Simulation summary

| formula | space group | system | method | magnetic moment [μB per atom] |
|---|---|---|---|---|
| SnFe3Se2 | #194 | - | LDA | 1.0 |
| Sr3MgFe2O9 | P-3m1 | on the lattice of Ba3MgFe2O9 | PBEsol | 0.0 |
| MnNi6Ga | P4/mmm | -0.8% uniaxial strain along [001] | LAK | 0.9 |
| Ga4Fe | #123 | - | PBEsol | 0.3 |
| CoCaSr2S6 | #14 | - | r2SCAN | 0.1 |
| WMnRaO6 | #149 | at a pressure of 6 GPa | LAK | 0.3 |
| C8H20AsLiO4 | #15 | at a pressure of 3 GPa | rVV10 | 0.1 |
| GaCrB2O6 | #148 | up-up-down magnetic order | r2SCAN | 0.1 |